Calculated properties

We ran WC on NiRuY2 in Fm-3m, No. 225 and found that its mean density of states in a window of roughly ±0.2 eV centred on E_F is 0.572 states/eV per atom and its average v_F is 3.945 10⁵ m/s.